Simulation summary

PbZnTe2 (R3m)
functional: LDA
cell volume per atom: 33 Å^3/atom

Cs₂NbBr₆ (C2/m)
functional: r2SCAN
cell volume per atom: 35 Å^3/atom

NiCu₂ (Cmmm)
functional: PET-OMat-S (machine-learned potential)
cell volume per atom: 11 Å^3/atom

Ba₂LaTaO₆ (R3̄), +1.5% strain applied along the [11̄00] axis
functional: MACE-MPA-0 (machine-learned potential)
cell volume per atom: 17 Å^3/atom